First-principles data

Pnna GeAsSe(001) on Fm-3m SrO(100) / r2SCAN+rVV10 / work of separation: 0.352 J/m2 / shortest nearest-neighbor distance across the interface: 3.30 Å / dipole-induced potential shift at the interface: 0.433 eV
CaWO4(001) (I41/a)/BaCO3(101) (Pnma) / r2SCAN+rVV10 / work of separation: 0.762 J/m2 / shortest nearest-neighbor distance across the interface: 2.39 Å / dipole-induced potential shift at the interface: 1.93 eV
ZnS(110) (F-43m)/LaGaO3(100) (Pnma), lattice match 2 / r2SCAN+rVV10 / work of separation: 1.30 J/m2 / shortest nearest-neighbor distance across the interface: 2.00 Å / dipole-induced potential shift at the interface: 1.24 eV
R-3 ZnPdF6(0001) on P3121 AlAsO4(0001) / r2SCAN+rVV10 / work of separation: 1.53 J/m2 / shortest nearest-neighbor distance across the interface: 1.80 Å / dipole-induced potential shift at the interface: -0.164 eV
FeCo(110) (Pm-3m)/Pa(110) (I4/mmm) / r2SCAN+rVV10 / work of separation: 3.91 J/m2 / shortest nearest-neighbor distance across the interface: 2.63 Å / contact potential difference Φ(film) − Φ(substrate): 1.44 eV
NbRu(110) (P4/mmm)/TiGe2(010) (Fddd) / r2SCAN+rVV10 / work of separation: 3.56 J/m2 / shortest nearest-neighbor distance across the interface: 2.34 Å / contact potential difference Φ(film) − Φ(substrate): -0.178 eV
MoSi2(110) (I4/mmm)/Cu3Au(111) (Pm-3m) / r2SCAN+rVV10 / work of separation: 3.05 J/m2 / shortest nearest-neighbor distance across the interface: 2.53 Å / contact potential difference Φ(film) − Φ(substrate): -0.792 eV
InSe(0001) (R3m)/CaI2(0001) (P-3m1) / r2SCAN+rVV10 / work of separation: 0.169 J/m2 / shortest nearest-neighbor distance across the interface: 3.82 Å / dipole-induced potential shift at the interface: 0.149 eV
Ge2ON2(110) (Cmc21)/NaNO3(10-11) (R-3c) / r2SCAN+rVV10 / work of separation: 0.847 J/m2 / shortest nearest-neighbor distance across the interface: 1.92 Å / dipole-induced potential shift at the interface: 1.33 eV
BN(0001) (P63/mmc)/WS2(0001) (P63/mmc) / r2SCAN+rVV10 / work of separation: 0.374 J/m2 / shortest nearest-neighbor distance across the interface: 3.18 Å / dipole-induced potential shift at the interface: -0.171 eV
CuSe2(001) (Pnnm)/Rh(111) (Fm-3m), lattice match 3 / r2SCAN+rVV10 / work of separation: 2.88 J/m2 / shortest nearest-neighbor distance across the interface: 2.37 Å / contact potential difference Φ(film) − Φ(substrate): -0.0122 eV
Ta4AlC3(0001) (P63/mmc)/Sb2Se3(100) (Pnma) / r2SCAN+rVV10 (remark: this method failed a lab check: work of separation) / work of separation: 2.51 J/m2